First-principles data

Crystal, Case, Functional, Remark, Energy of the molecule beside the bond before it reacts (relative to the free gas and the empty glass) [eV]
"hydrogenated amorphous silicon carbonitride (a-SiCN:H, 21 at.% H, Si46N32C26H28 cell)", "reaction Si-N + NH3 → Si-NH2 + H-N of one molecule with one Si-N bond, at one 1.79 Å bond picked for a low transition state and for a low product, with the attacked Si bonded to 1 H and 3 N, and the leaving N to 3 Si at angles of 89° and 120° to the bond", PBE0-D3(BJ) on r2SCAN+rVV10 geometries, not checked against measurements; the glass is a bond-switching model; this glass's gap and easiest reactions may be those of defects, 0.17
organosilicate glass (SiCOH) with two methyl groups to three Si (modelled as Si27C18O45H54), "reaction Si-O + H2S → Si-SH + H-O of one molecule with one Si-O bond, at one 1.63 Å bond picked for a low transition state, with the attacked Si bonded to 3 O and 1 C, and the leaving O to 2 Si at an angle of 140° to the bond", rev-vdW-DF2 on r2SCAN+rVV10 geometries, not checked against measurements; the glass is a bond-switching model, -0.34